HSE06+SOC predicts that valence-band holes in indium(II) sulfide (space group P6_3/mmc) has a Seebeck coefficient (1e+21 cm⁻³ doping, 900 K) of 74 μV/K. HSE06+SOC gives valence-band holes in LaSb5O12 (space group R-3m) a Seebeck coefficient (1e+18 cm⁻³ doping, 900 K) of 813 μV/K, a Seebeck coefficient (1e+19 cm⁻³ doping, 900 K) of 614 μV/K, a Seebeck coefficient (1e+20 cm⁻³ doping, 900 K) of 416 μV/K and a Seebeck coefficient (1e+21 cm⁻³ doping, 900 K) of 219 μV/K.